{"formula": "orthorhombic HfO₂", "sg": "Pca2₁", "case": "defect pair of substitutional Si on the Hf site and substitutional Si on the Hf site (Si_Hf–Si_Hf), charge -1, spin 1/2, about C1 symmetry, nucleus: Si with 6 O at 1.79 to 1.87 Å, part of the defect, 3.12 Å from the atom with the most spin", "xc": "DD-PBE0 on HSE06 geometries", "remark": "this charge is never the stable one; the electron may be partly the host's own", "atomic spin population (Voronoi partitioning) [electrons]": 0.011}
{"formula": "reconstructed α-cristobalite SiO₂(101) bearing NH₂, after substitution of 3.7 NH₂/nm² by F", "case": "1.63 nm² cell", "xc": "HSE06//r2SCAN+rVV10", "remark": "the surface is metastable, as it has a lower form", "valence band maximum of the slab's upper half relative to vacuum [eV]": -8.00, "CBM of the slab's upper half vs. vacuum [eV]": -1.49}